Calculated properties

rSCAN gives ordered Sn0.5Ge0.5Te (#123) an energy of formation of -0.09 eV/atom.